Calculations on a neutral Al vacancy (next to 10 Al and 2 Cu) in Al2Cu (Pmmm) (36-atom cell, Al-rich) with PET-OMat-S (machine-learned potential) yield a ΔE_f of 0.34 eV.